DFT results

Within r2SCAN+rVV10, Ag2P2S11Ti2 [#62] is found to have a magnetic moment of 0.0 μB per atom.

Cl2CsI [#166] was studied in an independent-particle absorption spectrum (r2SCAN+rVV10, shifted to HSE06's gap), where its independent-particle electronic dielectric constant equals 3.74, its spread in the absorption edge across light polarizations equals 0.00 eV and its computed offset of the absorption edge above E_g equals 0.33 eV.

BCSc3 [#166] was studied in DFT-r2SCAN, where its energy relative to competing phases equals 30 meV per atom.

Within DFT-r2SCAN, the (001) surface of TaNiB2 [Pnma] (no spin) is found to have a surface energy per unit area of 3.0 J m-2.